formula  symmetry  method  θ_D from the mean sound velocity [K]
monoclinic Re5Sc  C2/m, #12  GGA-PBEsol  356.5